Calculated properties

NiBi2O4 (P42/mbc); PBE+U; ΔEf: -1.48 eV/atom
In₂GaAlO₆ (indium gallium aluminum oxide) (Cm, no. 8); r²SCAN+rVV10 (remark: doubtful: it includes the strain energy of another functional's geometry); ΔEf: -2.21 eV/atom
CsLiPb2Cl6 (P4/mmm); PET-MAD-S 1.6 (machine-learned potential); ΔEf: -1.52 eV/atom
PdAs2 (C2/c); DFT (PBEsol); ΔEf: -0.27 eV/atom
TaW₆Mo intermetallic (P2/m, no. 10); DFT (PBEsol); ΔEf: -0.04 eV/atom
Rh₂Cu intermetallic (I4/mcm, no. 140); DFT (PBE) (remark: doubtful: it includes the strain energy of another functional's geometry); ΔEf: 0.30 eV/atom
Os₂BSb (P2₁, no. 4); DFT (PBE); ΔEf: 0.38 eV/atom
PbGeO2 (Cm); DFT-LDA (remark: doubtful: it includes the strain energy of another functional's geometry); ΔEf: -1.14 eV/atom
In₆NP₂As₃ (P3m1, no. 156); MACE-MPA-0 (machine-learned potential); ΔEf: -0.10 eV/atom
WTaCN (R3m, no. 160); r2SCAN meta-GGA; ΔEf: -0.41 eV/atom
AgCuAl₃ intermetallic (R3m, no. 160); MACE-MPA-0 (machine-learned potential); ΔEf: -0.02 eV/atom
CoNi intermetallic (P4/nmm, no. 129); DFT (PBEsol); ΔEf: 0.00 eV/atom
CrMnP (chromium manganese phosphide) (P4/nmm, no. 129); DFT (PBE); ΔEf: -0.41 eV/atom
Nb6PtPd (P4/mmm); DFT (PBE); ΔEf: -0.21 eV/atom
InGa₂AlS₆ (indium gallium aluminum sulfide) (R3, no. 146); DFT (PBE); ΔEf: -0.67 eV/atom
Ag₆ZnIn intermetallic (P4/mmm, no. 123); PET-MAD-S 1.6 (machine-learned potential); ΔEf: -0.02 eV/atom
ordered Sn₀.₂₅Ge₀.₃₇₅Si₀.₃₇₅ (Cm, no. 8); DFT (PBE); ΔEf: 0.10 eV/atom
TiNbCrN3 (P3m1); DFT (PBEsol); ΔEf: -1.24 eV/atom
T′-phase CuLa₂O₄; DFT (PBEsol); ΔEf: -2.73 eV/atom
rock-salt AgBr; DFT (PBEsol); ΔEf: -0.39 eV/atom; vs measured: formation enthalpy -99.5 kJ/mol (cubic, 293 K)
ordered Ta₀.₂₅Nb₀.₇₅P (C2/m, no. 12); DFT (PBE) (remark: doubtful: it includes the strain energy of another functional's geometry); ΔEf: -0.62 eV/atom
MgSnSeTe (R3m); DFT-LDA (remark: doubtful: it includes the strain energy of another functional's geometry); ΔEf: -0.63 eV/atom
Mo₂W₂S₃Se₅ (Pm, no. 6); optB88-vdW (remark: doubtful: it includes the strain energy of another functional's geometry); ΔEf: -0.75 eV/atom
InAl₂Sb₃ (indium aluminum antimonide) (Cm, no. 8), Cm ordering, 44% unlike pairs; DFT (PBE); ΔEf: -0.13 eV/atom